Computed values

1. a 6-atom Mo cluster on bare θ-TaN(0001), ending in Ta, unreacted with the surface: DFT (PBEsol) (remark: the same calculation in r2SCAN+rVV10 missed its lab check; a larger cell may hold a lower, longer shape) energy of the heaped or upright form less the flat-lying form 0.78 eV
2. the reaction AlClF2* → AlClF* + F* on Al/Ni-terminated NiAl(110): rev-vdW-DF2 (remark: this method puts whole depositions too far uphill) reaction energy at infinite separation of the adsorbed species 0.68 eV